Computed values

When In in a void of the film (site 1, with 1 Ge and 4 Si as neighbours) at a contact of amorphous Ti0.33(Si,Ge)0.67 on Si0.5Ge0.5, sample 3 is calculated with r2SCAN (VASP, relaxed, spin orbit: False), the bulk-to-site segregation energy is -0.952 eV, the shift in the Schottky barrier for electrons is -0.160 eV and the volume change on adding the dopant is 3.97 Å3.

We ran PET-MAD (a learned potential, unrelaxed) on Si<sub>0.5</sub>Ge<sub>0.5</sub> contacted by an amorphous Ti<sub>0.50</sub>(Si,Ge)0.50 film containing selenium on germanium site 1 (adjacent to 1 Ti, 3 Ge and 1 Si, sample 1) and found that its bulk-to-site segregation energy is -1.02 eV.